Calculated properties

According to r²SCAN+D3(BJ), W2VS5Te in P3m1 (at the lattice parameters of W2ZrS5Te) has an avg. NN distance rNN of 2.460 angstrom and a ⟨d⟩ from the V site to its 6 NNs of 2.410 angstrom.
According to r²SCAN, NbPt in P4/nmm (at the lattice parameters of NbCu) has an avg. NN distance rNN of 2.634 angstrom and a ⟨d⟩ from the Pt site to its 14 NNs of 2.883 angstrom.
According to r²SCAN, B2 W0.5Mo0.5 (+2% biaxial (001) strain at constant perpendicular cell length) has an avg. NN distance rNN of 2.776 angstrom, a shortest W–X distance (X in the first shell) of 2.776 angstrom and a maximum first-shell W–neighbour separation r_max of 2.776 angstrom.
At the r²SCAN level, Ti2Mo2C3N in R-3m (on the lattice of Ti2Cr2C3N) shows an avg. NN distance rNN of 2.064 angstrom and a ⟨d⟩ from the Mo site to its 6 NNs of 2.103 angstrom.
At the HSE06+D3 level, 2H-SnS2 in P-3m1 (+1.2% shear strain between [1-100] and [11-20]) shows an avg. NN distance rNN of 2.548 angstrom, a shortest Sn–X distance (X in the first shell) of 2.548 angstrom and a maximum first-shell Sn–neighbour separation r_max of 2.566 angstrom.
According to HSE06, Pb4Ga4GeS12 in P-42_1c (+3.6% biaxial (001) strain at constant perpendicular cell length) has an avg. NN distance rNN of 2.377 angstrom, a shortest Pb–X distance (X in the first shell) of 2.780 angstrom and a maximum first-shell Pb–neighbour separation r_max of 3.897 angstrom.
At the r²SCAN level, In3Al2BAs6 in P3m1 (on the lattice of In3Al2BP6) shows an avg. NN distance rNN of 2.343 angstrom and a mean distance between the As site and its first-shell neighbors of 2.407 angstrom.
According to r²SCAN, Fr3RbK2Bi2 in P3m1 (at the lattice parameters of Cs3RbK2Bi2) has an avg. NN distance rNN of 3.820 angstrom and a ⟨d⟩ from the Fr site to its 11 NNs of 4.161 angstrom.